HSE run on Nb2CrMo3 (space group R-3m) finished: V/N = 16.1 Å^3/atom
PET-MAD-S 1.6 (machine-learned potential) run on V3C2 (space group P4/mbm) finished: V/N = 9.1 Å^3/atom